Computed values

TiScN [Pnma], (100) surface, film thickness 10.6 Å | DFT (r2SCAN) (remark: doubtful: the cells may differ in a second way, such as a distortion that only some of them made, so their differences needn't come from the stated change) | work function: 3.35 eV
TiZrSe2Te2, neutral vacant Se site (Va_{Se}) in a sheet, supercell of 36 atoms | hybrid DFT (HSE06) | work function: 4.80 eV
Ni5Fe [Cmmm], (010) surface, film thickness 20.8 Å | HSEsol (remark: doubtful) | work function: 4.31 eV
Sc5CN4 [I4/m], (001) surface, film thickness 6.7 Å | DFT (r2SCAN) | work function: 4.13 eV
Cr2Sr3O8 [C2], (100) surface, film thickness 4.3 Å | DFT-LDA | work function: 2.41 eV
SrMgAu [Pnma], (001) surface, 8.9 Å film | MS1 | work function: 2.42 eV
Ti4TaRu [C2/m], (110) surface, 11.6 Å film | hybrid DFT (HSE06) | work function: 3.36 eV
VO [P4/nmm], (001) surface, film thickness 4.5 Å | mBEEF (remark: doubtful) | work function: 3.46 eV
Y3Ag2In [P4/mmm], (110) surface, 10.2 Å film | r²SCAN+SOC | work function: 3.51 eV
PtSe4 [P21/c], sheet, 2 layers | rVV10 | work function: 5.10 eV
Pt3RhNb, (001)-oriented film, ~8 Å thick ({110} of the parent tetragonal lattice) | hybrid DFT (HSE06) | work function: 4.93 eV
GaInSTe [P-3m1], freestanding sheet, 1L | rVV10 (remark: doubtful) | work function: 5.34 eV
AgSbGa2S5, substitutional Ru impurity at the Sb site (Ru_{Sb}) in a sheet, site fraction 1/4 | DFT (r2SCAN) (remark: doubtful) | work function: 3.99 eV
FePd2Cu [P4/mmm], (110) surface, 3.8 Å film | DFT (r2SCAN) | work function: 4.74 eV
CuIrO4 [I41md], (110) surface, film thickness 8.8 Å | DFT (PBEsol) | work function: 6.48 eV
NiPtTa4 [P4/mcc], (101) surface, film thickness 5.9 Å | DFT (r2SCAN) | work function: 4.33 eV
Pt5MoV4 [P4/mmm], (110) surface, film thickness 7.6 Å | DFT (r2SCAN) | work function: 4.83 eV
ScLaSe2 [R-3m], (11-20) surface, film thickness 4.0 Å | DFT (PBEsol) | work function: 2.81 eV
Ni4Pd3Co2 [C2/m], (001) surface, film thickness 11.0 Å | hybrid DFT (HSE06) | work function: 4.61 eV
Ir5CrV4 [P4/mmm], (110) surface, film thickness 7.6 Å | DFT (r2SCAN) | work function: 4.93 eV
CoIr8 [I4/mmm], (100) surface, film thickness 12.1 Å | hybrid DFT (HSE06) (remark: doubtful) | work function: 4.73 eV
Se, (001)-oriented film, with a thickness of about 11 Å | r²SCAN+D3(BJ) | work function: 4.92 eV
Ti2Zr2C3N [R-3m], (11-20) surface, film thickness 6.3 Å | DFT (r2SCAN) | work function: 3.04 eV
Ag4Si [P-421c], (110) surface, 7.7 Å film | hybrid DFT (HSE06) | work function: 4.33 eV